First-principles data

r²SCAN+rVV10 predicts that AgNbCl6 (space group R3) has an energy of formation of -1.34 eV per atom.

r²SCAN+rVV10 predicts that La2Pt2I (space group #194) has an energy of formation of -1.24 eV per atom.

DFT-PBEsol gives LiNb2ReIn2 (space group #123) an energy of formation of -0.15 eV per atom.

DFT-r2SCAN predicts that Sc2GaSe2F5 (space group #119) has an energy of formation of -3.13 eV per atom.

DFT-r2SCAN predicts that Lu3NiGa3Ge2 (space group #189) has an energy of formation of -0.72 eV per atom.

DFT-r2SCAN predicts that NaTl4 (space group #12) has an energy of formation of -0.06 eV per atom.

DFT-r2SCAN predicts that Ti3ReB6 (space group Amm2) has an energy of formation of -0.95 eV per atom.

DFT-PBEsol predicts that ScMgP8 (space group #2) has an energy of formation of -0.42 eV per atom.

Experimentally, Mg2Hg (phase not stated) has a formation enthalpy of -79.9 kJ/mol (298 K, Knudsen effusion mass spectrometry). DFT-r2SCAN predicts that Mg2Hg (space group #129) has an energy of formation of -0.17 eV per atom.

DFT-r2SCAN predicts that Ni3ZnGa2 (space group P6/mmm) has an energy of formation of -0.29 eV per atom.

r²SCAN+rVV10 predicts that LuInO2 (space group #160) has an energy of formation of -2.56 eV per atom.

DFT-PBEsol predicts that CsGaSBr2 (space group Pna21) has an energy of formation of -1.21 eV per atom.